DFT results

With DFT-PBE, we obtain for Ga2AlP2Sb (#156) an E_f of -0.31 eV atom⁻¹.
With DFT-PBEsol, we obtain for SnTiN2 (#166) a calculated band-gap energy of 0.00 eV.
Calculations on ordered In0.5Al0.5 (#166) with r²SCAN+D3(BJ) yield a calculated band-gap energy of 0.00 eV.
Calculations on ordered Ba0.5Ca0.5RuO3 (#44) (cell parameters taken from BaSrRu2O6) with AM05 yield a net spin moment of 0.34 μB/atom.
Calculations on NaAgGeO3 (#25) with vdW-DF yield an electron band mass of 0.33 mₑ.
Calculations on SrHgPBr (Pmm2) (-1% uniaxial strain along [010]) with DFT (LDA) yield a calculated band-gap energy of 0.27 eV.
With DFT-r2SCAN, we obtain for AlBNP (P-6m2) (-1% uniaxial strain along [11-20]) a calculated minimum vertical band gap of 0.606 eV.
With r²SCAN+D3(BJ), we obtain for ordered GaSe0.5S0.5 (#186) a reciprocal of the direction-averaged inverse hole effective mass of 0.403 mₑ.
With DFT-PBE, we obtain for W2TeO9 (#65) (uniaxially strained by -3.6% along [001]) a calculated band-gap energy of 0.70 eV.
Calculations on KRe2S6 (#227) with MACE-MPA-0 (machine-learned potential) yield a min. optical phonon freq. at Γ (imag. as negative) of -131.8 cm⁻¹.
Calculations on WPt3 (I4/mmm) (-2.25% biaxial strain in the (001) plane) with EAM (force field) (remark: without LO-TO splitting) yield a highest optical phonon frequency at Γ of 154 cm⁻¹.
Calculations on GeSi2 (#164) (+2% equibiaxial strain in (0001)) with GFN1-xTB (tight binding) (remark: without LO-TO splitting) yield a highest optical phonon frequency at Γ of 414 cm⁻¹.
With bond-order (force field), we obtain for Cd3SeTe2 (#156) (uniaxially strained by +0.5% along [1-100]) an energy relative to the unstrained structure of 0.116 meV/atom and a σ (uniaxial, tension positive) of 0.238 GPa.
With GFN1-xTB (tight binding), we obtain for ordered Mo0.5W0.5S2 (#187) (-1% equibiaxial strain in (0001)) (remark: doubtful: it relaxed to a cell whose proportions differ from the given one's by over 8%) an energy relative to the unstrained structure of 2.350 meV/atom and an average in-plane stress (tensile positive) of -2.217 GPa.
Calculations on MnZn4S5 (#156) with DFT-PBE yield a volume per atom of 20.6 A^3/atom.
Calculations on Pt2AgZn (Pmmm) with DFT-r2SCAN (remark: without LO-TO splitting) yield a highest optical phonon frequency at Γ of 194 cm⁻¹.
Calculations on Hf3SnS8 (#121) with DFT-PBEsol yield a D_calc of 6.293 g/cm3, an average distance from each atom to its closest neighbor of 2.476 Å, an a-axis lattice constant of 6.128 Å, a unit cell dimension c of 12.79 Å and an average distance from the Sn site to its 8 nearest neighbors of 2.864 Å.
With DFT (LDA), we obtain for InBP2 (#160) a volume per atom of 17.7 A^3/atom.
Calculations on RuNiCu (#107) with MACE-MPA-0 (machine-learned potential) yield an E_f of 0.16 eV atom⁻¹.
As measured, unstrained BN (hexagonal (α-BN), P63/mmc) has a band gap of 6.0 eV (approximate). With PBE0, we obtain for h-BN (#194) (uniaxially strained by +1.5% along [1-100]) a calculated band-gap energy of 5.45 eV.
With DFT-PBE, we obtain for Cr4Pd2B (Fd-3m) an E_f of 0.20 eV atom⁻¹.
Calculations on Mn3FeSi4 (R3) with revPBE yield a density of states within about 0.2 eV of the Fermi energy of 1.113 states/eV per atom.
With optB88-vdW, we obtain for ordered HfS0.25Se1.75 (#156) (+2% equibiaxial strain in (0001)) a calculated minimum vertical band gap of 1.295 eV.
Calculations on In2GaAlO6 (P-6m2) (+2.25% uniaxial strain along [0001]) with DFT-PBEsol yield a static k value of 11.9.